DFT results

compound, space group, case, method, remark, result
Cd3Zn2TeSe4, Imm2, -, DFT (r2SCAN), -, modulus of elasticity in shear 19 GPa; elastic modulus (E) 52 GPa
FeAsTe, P2_1/c, -, hybrid DFT (HSE06), -, theoretical energy band gap 1.6 eV
KMo3Te3, P63/m, -, r2SCAN+rVV10, -, mass per unit volume 6.39 g/cc; energy above the lowest-energy combination of other phases -78 meV atom⁻¹; E_coh 4.35 eV/atom
Ti3Se4 (21-31) surface, P6_3/m, -, DFT (PBEsol), -, surface formation energy 0.8 J/m^2
CaBi2O6, P-31m, -, DFT (r2SCAN), -, ε_elec from r2SCAN 4.13
Sr2MgN2, I4/mmm, -, DFT (r2SCAN), -, mass per unit volume 3.75 g/cc; energy above the lowest-energy combination of other phases 142 meV atom⁻¹; E_coh 3.61 eV/atom
SrIn2O4, Pnma, -, DFT (r2SCAN), -, mass per unit volume 6.81 g/cc; energy above the lowest-energy combination of other phases -65 meV atom⁻¹; E_coh 4.79 eV/atom
Y11PtF36, P1, -, DFT (r2SCAN), -, mass per unit volume 5.56 g/cc; energy above the lowest-energy combination of other phases 69 meV atom⁻¹; E_coh 5.88 eV/atom
Mn (210) surface, P4_132, -, DFT (r2SCAN), -, surface formation energy 1.8 J/m^2
La2Cu7Ga3, P2/m, (001) surface, DFT (r2SCAN), "on the LaGa side of (001), C next to La, H to Ga and La", activation barrier E_a for CH4(ads) dissociation calculated with the r2SCAN functional 1.05 eV; r2SCAN CH4(g) dissociative chemisorption barrier 0.883 eV; DFT-r2SCAN transition-state energy for bond cleavage in CH4 0.88 eV
Cu5Au4Al (100) surface, P4/m, -, DFT (r2SCAN), -, surface formation energy 1.3 J/m^2
Rh2Pt5 (111) surface, C2/m, -, DFT (r2SCAN), -, workfunction 5.2 eV
Pd4Cu, I4/mmm, -, DFT (r2SCAN), -, mass per unit volume 11.38 g/cc; energy above the lowest-energy combination of other phases 4 meV atom⁻¹; E_coh 4.10 eV/atom; DOS at the Fermi level 1.29 per eV per atom
Sr15BeCo8Nb8O48 (011) surface, P1, NSP calculation, r2SCAN+U, -, surface formation energy 1.3 J/m^2
Na2CdGeS4 (001) surface, I-4, -, DFT (r2SCAN), -, surface formation energy 0.4 J/m^2
thortveitite-type Mg2As2O7, C2/m, -, "an optimally tuned hybrid (PBE-based, with a spin-orbit correction)", -, "offset of the lowest direct gap above the band gap, calculated with the optimally tuned hybrid 0.00 eV"
Ti3Cd3O, Fd-3m, -, r2SCAN+rVV10, -, modulus of elasticity in shear 51 GPa; elastic modulus (E) 135 GPa
ScBO3, C2/c, -, DFT (r2SCAN), -, ε_elec from r2SCAN 3.83
AgAl3As2Te2, P-4m2, (001) surface, RPBE, -, hydrogen adsorption energy calculated with the RPBE functional 1.29 eV
Cd3BeTe4 (110) surface, I-42m, -, r2SCAN+rVV10, -, surface formation energy 0.4 J/m^2
Mg16Hf7NbO32 (100) surface, C2/m, -, DFT (r2SCAN), -, surface formation energy 1.2 J/m^2
KPtAs, P213, (100) surface, "RPA, on RPBE's structures", -, RPA adsorption energy of H -0.21 eV; CO adsorption energy E_ads calculated within the random-phase approximation (RPA) -0.99 eV; RPA adsorption energy of H relative to that of CO 0.78 eV
Ca4PdO6, R-3c, -, DFT (r2SCAN), -, mass per unit volume 4.33 g/cc; energy above the lowest-energy combination of other phases -2 meV atom⁻¹; E_coh 5.22 eV/atom
Ba4O3H2, Cmce, -, DFT (r2SCAN), -, degree of elongation of the equilibrium particle shape 1.1; flatness of the Wulff polyhedron 1.072; Wulff area fraction of the main facet family 33 %; average surface energy of the equilibrium crystal shape 0.48 J/m^2; formation energy at a particle size of 5 nm -1.938 eV/atom; sphericity of the equilibrium crystal shape 0.92